DFT results

rev-vdW-DF2 run on CH3CH2CH adsorbed on Ir(111) finished: sum of net atomic Bader charges over the adsorbate = -0.12 e, ΔWF on adsorption, 1.03 nm² per adsorbate = -0.66 eV, highest harmonic vibrational frequency of the adsorbate = 3019 1/cm
rev-vdW-DF2 run on Ni(CH2CCH2)Cp adsorbed on Si-terminated NiSi2(111) finished: sum of net atomic Bader charges over the adsorbate = -1.25 e, ΔWF on adsorption, 1.15 nm² per adsorbate = -0.56 eV, highest harmonic vibrational frequency of the adsorbate = 3117 1/cm
rev-vdW-DF2 run on CH(SiI)CHCHCHCH ring adsorbed on the Si-terminated (011) face of RhSi in the MnP structure (cell setting b < a < c) finished: sum of net atomic Bader charges over the adsorbate = -0.73 e, ΔWF on adsorption, 1.58 nm² per adsorbate = -0.44 eV, highest harmonic vibrational frequency of the adsorbate = 3106 1/cm
rev-vdW-DF2 run on Ni(CH2CHCH2)Cp adsorbed on Ni/Si-terminated NiSi(111) precovered with 2.6 Si per nm², 1.16 nm² cell finished: sum of net atomic Bader charges over the adsorbate = -0.58 e, adsorption-induced work function change = -0.92 eV, highest harmonic vibrational frequency of the adsorbate = 3151 1/cm
rev-vdW-DF2 run on Ru(PhEt) adsorbed on Ru(10-11), PhEt: ethylbenzene finished: sum of net atomic Bader charges over the adsorbate = 0.18 e, ΔWF on adsorption, 0.93 nm² per adsorbate = -1.34 eV, highest harmonic vibrational frequency of the adsorbate = 3107 1/cm
rev-vdW-DF2 run on OBO* on Mo(110) finished: sum of net atomic Bader charges over the adsorbate = -1.24 e, ΔWF on adsorption, 1.12 nm² per adsorbate = 0.13 eV, highest harmonic vibrational frequency of the adsorbate = 1428 1/cm
r²SCAN+rVV10 run on pyrrole adsorbed on bare W(110), adsorbed as the whole molecule, 0.88 per square nanometre finished: adsorbate charge state from Bader charge analysis (net charge, electron gain negative) = -1.10 e, work function change upon adsorption = -1.07 eV
rev-vdW-DF2 run on SiBrN(CH3)2/MoSi2(110) (tetragonal phase, Mo/Si-terminated) finished: sum of net atomic Bader charges over the adsorbate = -0.33 e, ΔWF on adsorption, 1.25 nm² per adsorbate = -0.16 eV, highest harmonic vibrational frequency of the adsorbate = 2994 1/cm